Simulation summary

Within r²SCAN+rVV10, Bi4Te3S3 (space group R3m) is found to have a first moment of the normalized bismuth partial phonon density of states of 73 cm^-1, a first moment of the normalized tellurium partial phonon density of states of 101 cm^-1 and a first moment of the normalized sulfur partial phonon density of states of 174 cm^-1.

AsPSr3 (space group #14) was studied in r²SCAN+rVV10, where its first moment of the normalized strontium partial phonon density of states equals 108 cm^-1, its first moment of the normalized arsenic partial phonon density of states equals 123 cm^-1 and its first moment of the normalized phosphorus partial phonon density of states equals 204 cm^-1.

SbSrZn (space group #12) was studied in r²SCAN+rVV10, where its first moment of the normalized strontium partial phonon density of states equals 110 cm^-1, its first moment of the normalized zinc partial phonon density of states equals 122 cm^-1 and its first moment of the normalized antimony partial phonon density of states equals 106 cm^-1.

IrO4Ru (space group #65) was studied in r2SCAN, where its first moment of the normalized ruthenium partial phonon density of states equals 268 cm^-1, its first moment of the normalized iridium partial phonon density of states equals 208 cm^-1 and its first moment of the normalized oxygen partial phonon density of states equals 535 cm^-1.

Within r2SCAN, KO3PdSm (space group #12) is found to have a first moment of the normalized potassium partial phonon density of states of 139 cm^-1, a first moment of the normalized samarium partial phonon density of states of 132 cm^-1, a first moment of the normalized palladium partial phonon density of states of 197 cm^-1 and a first moment of the normalized oxygen partial phonon density of states of 386 cm^-1.

Ga2Nb3 (space group #127) was studied in r2SCAN, where its first moment of the normalized niobium partial phonon density of states equals 183 cm^-1 and its first moment of the normalized gallium partial phonon density of states equals 212 cm^-1.

Within r2SCAN, AlCr3S8V (space group #160) is found to have a first moment of the normalized aluminum partial phonon density of states of 321 cm^-1, a first moment of the normalized chromium partial phonon density of states of 227 cm^-1, a first moment of the normalized vanadium partial phonon density of states of 218 cm^-1 and a first moment of the normalized sulfur partial phonon density of states of 271 cm^-1.

Tl2TeI6 (space group P21/c) was studied in r²SCAN+rVV10, where its first moment of the normalized thallium partial phonon density of states equals 36 cm^-1, its first moment of the normalized tellurium partial phonon density of states equals 118 cm^-1 and its first moment of the normalized iodine partial phonon density of states equals 68 cm^-1.

Within r²SCAN+rVV10, CH8BeF4LiNO (space group #14) is found to have a first moment of the normalized lithium partial phonon density of states of 458 cm^-1, a first moment of the normalized beryllium partial phonon density of states of 722 cm^-1, a first moment of the normalized carbon partial phonon density of states of 702 cm^-1, a first moment of the normalized oxygen partial phonon density of states of 343 cm^-1, a first moment of the normalized nitrogen partial phonon density of states of 703 cm^-1 and a first moment of the normalized hydrogen partial phonon density of states of 1729 cm^-1.

Within r2SCAN, BBa3O12P3 (space group #73) is found to have a first moment of the normalized barium partial phonon density of states of 94 cm^-1, a first moment of the normalized boron partial phonon density of states of 863 cm^-1, a first moment of the normalized phosphorus partial phonon density of states of 640 cm^-1 and a first moment of the normalized oxygen partial phonon density of states of 508 cm^-1.

CsIn5S8 (space group #12) was studied in r2SCAN, where its first moment of the normalized cesium partial phonon density of states equals 53 cm^-1, its first moment of the normalized indium partial phonon density of states equals 113 cm^-1 and its first moment of the normalized sulfur partial phonon density of states equals 229 cm^-1.

Within r2SCAN, Pb4Cu(SO4)2(OH)6 (space group P-1) is found to have a first moment of the normalized lead partial phonon density of states of 76 cm^-1, a first moment of the normalized copper partial phonon density of states of 202 cm^-1, a first moment of the normalized hydrogen partial phonon density of states of 1655 cm^-1, a first moment of the normalized sulfur partial phonon density of states of 657 cm^-1 and a first moment of the normalized oxygen partial phonon density of states of 436 cm^-1.

B3Ru2 (space group #194) was studied in r2SCAN, where its first moment of the normalized ruthenium partial phonon density of states equals 249 cm^-1 and its first moment of the normalized boron partial phonon density of states equals 593 cm^-1.

Within r²SCAN+rVV10, Ga4GeSb2Te (space group #121) is found to have a first moment of the normalized gallium partial phonon density of states of 161 cm^-1, a first moment of the normalized germanium partial phonon density of states of 182 cm^-1, a first moment of the normalized antimony partial phonon density of states of 132 cm^-1 and a first moment of the normalized tellurium partial phonon density of states of 111 cm^-1.

Within r²SCAN+U, B3BiNiO7 (space group #39) is found to have a first moment of the normalized bismuth partial phonon density of states of 103 cm^-1, a first moment of the normalized nickel partial phonon density of states of 246 cm^-1, a first moment of the normalized boron partial phonon density of states of 820 cm^-1 and a first moment of the normalized oxygen partial phonon density of states of 562 cm^-1.

FeGe2 (space group #140) was studied in r2SCAN, where its first moment of the normalized iron partial phonon density of states equals 217 cm^-1 and its first moment of the normalized germanium partial phonon density of states equals 154 cm^-1.